First-principles data

r2SCAN predicts that the Au$_{Zn}$ defect in hexagonal Zr$_4$ZnInC$_2$ (P$\bar{6}$m2, #187) (1 of 4 replaced) has a lattice parameter a of 3.339 Å, a length of lattice vector c of 14.69 Å, a mean dopant-site bond length (CN = 12) of 3.167 Å and a volumetric strain based on volume per atom of -0.208 %.
r2SCAN predicts that a neutral Ti vacancy (next to 12 Co, 3 Nb and 1 Ti) in Ti3NbCo8 (Cm) (36-atom cell) (remark: doubtful: the result may have an error that comes from the set-up or the analysis) has an average outward breathing displacement of the defect's nearest neighbours of -0.040 Å.
r2SCAN predicts that a (110) film of Li2CdSb (about 7 Å thick, with Zn for the outermost Cd) has a density of states within about 0.2 eV of the Fermi energy of 0.250 states/eV per atom.
rev-vdW-DF2 gives a neutral As-on-B antisite (site 1 of 5) in Ga3B5N4As4 (Cm) (32-atom cell, from the pure elements) (remark: doubtful: it includes the strain energy of another functional's geometry) an E$_{form}$ of 4.54 eV.
PBEsol gives Si substituting for Ge (site 1 of 3) in Rh5Ge7 (I4mm) (1 in 21) a density of states within about 0.4 eV of the Fermi energy of 0.412 states/eV per atom.
r2SCAN+rVV10 predicts that a monoclinic ordered Cd$_{0.8}$Hg$_{0.2}$S$_{0.8}$Se$_{0.2}$(010) slab (Cm, #8) (6.2 Å slab) has a theoretical minimum direct energy gap of 1.834 eV.
HISS predicts that a neutral Pb interstitial in Pb3Sn2S4Se (Imm2) (30-atom cell) has a theoretical max. energy gap near E$_F$ of 0.356 eV and a theoretical energy separation between the highest filled and lowest empty states of 0.356 eV.
r2SCAN+SOC gives the (110) surface of BaSrSi (F-43m) (13.6 Å film) an EA of 2.45 eV.